We ran a calculation of effective masses (r2SCAN on HSE06's structure, without spin-orbit coupling) on Ca2GaSbN4 in No. 31 and found that its separation ΔE between the top valence band and the next lower band at the hole band edge is 0.06 eV.
We ran DFT (r2SCAN) on YAl3N4 in No. 8 and found that its separation ΔE between the top valence band and the next lower band at the hole band edge is 0.35 eV, its minimum VB1–VB2 splitting over states near the VBM is 0.23 eV and its energy separation between the VBM and the opposite-spin valence band edge is 0.00 eV.
When ZnAl2GeN4 in No. 121 is calculated with a calculation of effective masses (r2SCAN on HSE06's structure, without spin-orbit coupling), the separation ΔE between the top valence band and the next lower band at the hole band edge is 0.00 eV.
We ran DFT (r2SCAN) on SnIrSe in No. 14 and found that its separation ΔE between the top valence band and the next lower band at the hole band edge is 0.64 eV.